Simulation summary

YMnAl, (100)-oriented film, about 10 Å thick, orientation given in the ordered crystal's axes, with gallium in place of the outermost aluminum
functional: r²SCAN
density of electronic states g(E) within roughly 0.2 eV on either side of the Fermi level: 0.759 states/eV per atom
spin polarization near the Fermi level: -21.20 %
maximum local spin moment: 3.824 μB

ordered W0.5Mo0.5Te2 (Pmn21, #31), ultrathin sheet, 1L
functional: LDA
density of electronic states g(E) within roughly 0.2 eV on either side of the Fermi level: 0.175 states/eV per atom

(100)-oriented Fe2As surface (P4/nmm, #129), thickness t = 3.6 Å
functional: GGA-PBEsol
density of electronic states g(E) within roughly 0.2 eV on either side of the Fermi level: 0.822 states/eV per atom
spin polarization near the Fermi level: -47.35 %
maximum local spin moment: 2.285 μB

Ru2Pt (C2/m, #12)
functional: GGA-PBEsol
density of electronic states g(E) within roughly 0.2 eV on either side of the Fermi level: 0.937 states/eV per atom

(10-11)-oriented AgAl4 surface (R-3m, #166), thickness t = 7.5 Å
functional: vdW-DF2
remark: doubtful
density of electronic states g(E) within roughly 0.2 eV on either side of the Fermi level: 0.309 states/eV per atom

6R-TaS2 (R3m), sheet, 1 layer
functional: PBE+D3(BJ)
density of electronic states g(E) within roughly 0.2 eV on either side of the Fermi level: 0.489 states/eV per atom

CoFe, (110)-oriented film, ~8 Å thick, outermost Fe replaced by Pt
functional: rev-vdW-DF2
density of electronic states g(E) within roughly 0.2 eV on either side of the Fermi level: 1.088 states/eV per atom
spin polarization near the Fermi level: -68.41 %
maximum local spin moment: 2.766 μB

(001)-oriented Ti2VN3 surface (I4/mmm, #139), thickness t = 6.3 Å
functional: GGA-PBEsol
density of electronic states g(E) within roughly 0.2 eV on either side of the Fermi level: 0.524 states/eV per atom

(10-10)-oriented CuNiTe2 surface (P-3m1, #164), thickness t = 14.3 Å
functional: GGA-PBE
density of electronic states g(E) within roughly 0.2 eV on either side of the Fermi level: 0.635 states/eV per atom

(100)-oriented Ta5VC6 surface (C2/m, #12), thickness t = 6.6 Å
functional: LDA
density of electronic states g(E) within roughly 0.2 eV on either side of the Fermi level: 0.437 states/eV per atom

(0001)-oriented Li3Ag surface (P63/mmc, #194), thickness t = 11.6 Å
functional: RPBE
density of electronic states g(E) within roughly 0.2 eV on either side of the Fermi level: 0.497 states/eV per atom

(100)-oriented ordered Zr0.8Ti0.2C surface (C2/m, #12), thickness t = 14.2 Å
functional: r²SCAN
density of electronic states g(E) within roughly 0.2 eV on either side of the Fermi level: 0.338 states/eV per atom

Cu, (0001) film, about 15 Å thick, with Au for the outermost Cu
functional: GGA-PBEsol
density of electronic states g(E) within roughly 0.2 eV on either side of the Fermi level: 0.311 states/eV per atom

CoB (Pnma, #62)
functional: LDA
remark: doubtful
density of electronic states g(E) within roughly 0.2 eV on either side of the Fermi level: 0.213 states/eV per atom

(010)-oriented Ti3MoN2 surface (Imm2, #44), thickness t = 8.4 Å
functional: GGA-PBE
density of electronic states g(E) within roughly 0.2 eV on either side of the Fermi level: 0.901 states/eV per atom

(100)-oriented ThFe2CSi surface (Cmcm, #63), thickness t = 3.9 Å
functional: r²SCAN+rVV10
density of electronic states g(E) within roughly 0.2 eV on either side of the Fermi level: 0.775 states/eV per atom

(11-20)-oriented Pb2CGe surface (R3m, #160), thickness t = 8.2 Å
functional: GGA-PBEsol
remark: doubtful
density of electronic states g(E) within roughly 0.2 eV on either side of the Fermi level: 0.456 states/eV per atom

CoAuSi2 (Pmn21, #31)
functional: r²SCAN
density of electronic states g(E) within roughly 0.2 eV on either side of the Fermi level: 0.352 states/eV per atom

(110)-oriented rock-salt InSe surface, thickness t = 8.4 Å
functional: GGA-PBE
density of electronic states g(E) within roughly 0.2 eV on either side of the Fermi level: 0.202 states/eV per atom

(100)-oriented ThCo2Si2 surface (I4/mmm, #139), thickness t = 6.0 Å
functional: rVV10
density of electronic states g(E) within roughly 0.2 eV on either side of the Fermi level: 0.861 states/eV per atom
maximum local spin moment: 0.000 μB

(100)-oriented ordered NiGe0.5Si0.5 surface (P21, #4), thickness t = 4.7 Å
functional: r²SCAN+rVV10
density of electronic states g(E) within roughly 0.2 eV on either side of the Fermi level: 0.383 states/eV per atom

(110)-oriented FeSbO4 surface (I41md, #109), thickness t = 4.7 Å
functional: GGA-PBE
density of electronic states g(E) within roughly 0.2 eV on either side of the Fermi level: 0.213 states/eV per atom
spin polarization near the Fermi level: 1.32 %
maximum local spin moment: 3.859 μB

(11-20)-oriented TiNbC2 surface (R-3m, #166), thickness t = 4.6 Å
functional: GGA-PBEsol
density of electronic states g(E) within roughly 0.2 eV on either side of the Fermi level: 0.532 states/eV per atom

TaAl, (110)-oriented film, t_film ≈ 12 Å, surface ∥ parent {100}_cubic, outermost Al → Si
functional: GGA-PBE
density of electronic states g(E) within roughly 0.2 eV on either side of the Fermi level: 0.556 states/eV per atom